DFT results

## GeSb2SeTe3, sheet
DFT-PBE results
calculated band-gap energy: 0.31 eV

## AuCuSnBi (P2/m, monoclinic)
DFT-PBE results
ΔHf: -0.04 eV per atom

## Ge₂SbAlSe₅ (P3m1, trigonal), -0.8% equibiaxial strain in (0001)
rev-vdW-DF2 results
unit-cell edge length a: 3.878 Å
cell parameter along the c axis: 16.00 Å
mass density: 5.488 g/cc
average distance from each atom to its closest neighbor: 2.703 Å
minimum first-shell distance around Ge: 2.736 Å
distance from germanium to the furthest atom in its first coordination sphere: 2.857 Å

## PbFCl-type BiOBr
PBE+D3(BJ) results
mass density: 8.056 g/cc
average distance from each atom to its closest neighbor: 2.620 Å
unit-cell edge length a: 3.936 Å
cell parameter along the c axis: 8.111 Å
⟨dNN⟩ (Br site, 18-fold coordination): 3.625 Å
observed: density = 8.082 g/cm³ (tetragonal, 288 K), a = 3.915, c = 8.076 Å (tetragonal)